Simulation summary

Compound  Space group  Case  Method  Remark  E_vac − E_VBM [eV]
cubic barium chloride  Fm-3m, no. 225  (111) facet, 4.2 Å slab  r²SCAN  -  7.4
Mo3Se5S  -  2D slab  GGA-PBEsol  doubtful  5.6